Calculated properties

[transition-state theory on r²SCAN+rVV10] a-Si:H with C_H = 10 at.% (simulation cell: H12Si108), reaction Si-Si + HF → Si-F + H-Si of one molecule with one Si-Si bond, single site chosen for low TS energy: bond length 2.49 Å, attacked Si bound to 4 Si, leaving Si bound to 4 Si at 82°, 111° and 132° to the reacting bond (remark: not checked against measurements; a learned potential made the glass; other bonds change too; some cells of the glass have a lower form; the highest of 2 saddles; no tunnelling or back reaction): log10 of the rate per bond in s⁻¹ (in equilibrium with the gas at 1 bar, 400 °C) = 2.4, log10 of the rate per bond in s⁻¹ (in equilibrium with the gas at 1 bar, 900 °C) = 4.2
[transition-state theory on r²SCAN+rVV10] amorphous Al2SiO5, reaction Si-O + H2O → Si-OH + H-O of one molecule with one Si-O bond, at one 1.61 Å bond picked for a low transition state, with the attacked Si bonded to 4 O, and the leaving O to 1 Si and 1 Al at an angle of 122° to the bond (remark: not checked against measurements; a learned potential made the glass; other bonds change too; may be several orders of magnitude too high; the search is unsure in glasses with a metal; the attacked bond doesn't fully break; no tunnelling or back reaction): log10 of the rate per bond in s⁻¹ (in equilibrium with the gas at 1 bar, 25 °C) = 9.1